Cl-modified TiN(100) (2.8 Cl nm⁻² added to the bare surface), recoil ejection of TiCl from the surface, kick along the outward normal to the group TiCl as a whole, which has 5 Ti-N bonds to the surface and whose Ti lies 2.31 Å below the highest atom, 0.71 nm² cell at 0 K | r²SCAN | mean length of its Ti-N bonds to the surface (before the kick) 2.16 Å | Ti-Cl bond length within the group (before the kick) 2.31 Å | total Bader charge of the group (before the kick) 1.24 e | Bader charge of the kicked Ti (before the kick) 1.90 e | mean Bader charge of the N bonded to it (before the kick) -1.70 e